First-principles data

| Crystal | Space group | Method | Result |
|---|---|---|---|
| monoclinic RbH₂PO₄ | P2₁/c | r2SCAN meta-GGA | minimum H–O interatomic distance 1.02 angstrom; minimum P–O interatomic distance 1.51 angstrom; minimum Rb–O interatomic distance 2.98 angstrom |
| NiPt₂Cu₄ | P1 | r2SCAN meta-GGA | total spin magnetic moment with spin-orbit coupling 0.51 μB per formula unit |
| BaMgO₂ | P3₁21 | r2SCAN shifted to the HSE06 gap | refractive index n (λ → ∞) 1.80; ε_∞ 3.26; index of refraction n for 589 nm light 1.84; birefringence in the long-wavelength limit 0.010; birefringence Δn at 589 nm 0.012; reciprocal dispersive power 37 |
| YCu₆Al₅ | Fddd | r2SCAN meta-GGA | Fermi-level DOS projected onto Y 4d orbitals (per eV per Y atom) 0.49; Fermi-level DOS projected onto Cu 3d orbitals (per eV per Cu atom) 0.057; Fermi-level DOS projected onto Al 3p orbitals (per eV per Al atom) 0.18 |